DFT results

formula	space group	theory	bulk modulus B [GPa]
Mg2TiIr3	P-3m1	r2SCAN meta-GGA	194
hafnium niobium oxide Hf3NbO	No. 221	r2SCAN meta-GGA	162
platinum thallium arsenide Pt3TlAs	No. 99	r2SCAN+rVV10	144
Hf2ReAg	Fm-3m	r2SCAN meta-GGA	174
scandium molybdenum oxide Sc2MoO6	No. 150	r2SCAN meta-GGA	168
manganese germanide Mn12Ge5	No. 155	r2SCAN meta-GGA	72
K3GdBr3Cl3	No. 4	r2SCAN+rVV10	17
PbAu2F8	I422	r2SCAN meta-GGA	33